Computed values

With r²SCAN+D3(BJ)-ATM, we obtain for K1 O2 Y1 (P63/mmc) an average volume per atom of 15.9 Å³ per atom. With SOGGA, we obtain for Be1 Mn3 Se4 (R3m) (keeping the BeZn3Se4 lattice) a net spin moment of 1.79 μB/atom. With GGA-PBEsol, we obtain for Be3 Hg1 S3 Se1 (R3m) an average volume per atom of 17.1 Å³ per atom. With r²SCAN, we obtain for Ge4 Mn1 (Im-3m) a N(E) within ~0.2 eV of EF of 0.445 states/eV per atom, a spin polarisation of the electronic states near the Fermi level of 22.37 % and a maximum spin magnetic moment on a single atom of 3.244 Bohr magnetons. With GGA-PBEsol, we obtain for Ir1 Mo3 (Pm-3n) (uniaxial ε_[111] = +2%, ε⊥ = 0) (remark: without LO-TO splitting) a highest Γ-point phonon frequency of 270 cm^-1. Calculations on As4 Cd2 Ge1 Sn1 (I-42m) with HSE yield an average volume per atom of 26.8 Å³ per atom. With GGA-PBEsol, we obtain for Al1 Ir1 O4 (Cmmm) (remark: without LO-TO splitting) a highest Γ-point phonon frequency of 818 cm^-1. With GGA-PBEsol, we obtain for Ba4HfGe3O12 (P4/mmm) (remark: doubtful) a total (electronic + ionic) dielectric constant of 33.4. Calculations on Bi4 Br1 I3 Se4 (Cm) with PET-OMat-S+D3(BJ) (machine-learned potential) yield a bulk modulus B0 of 18 GPa. With LAK, we obtain for Hf1 O1 Sc2 W1 (P4/mmm) a N(E) within ~0.2 eV of EF of 0.458 states/eV per atom. With HSE06+D3, we obtain for Au2 C2 N2 O1 S1 (Pm) (+2% biaxial strain parallel to (001)) an average volume per atom of 19.5 Å³ per atom. With evGW0@r²SCAN, we obtain for Cd1 K4 P2 (R-3m) a calculated smallest valence-to-conduction band gap at the same k-point of 2.210 eV.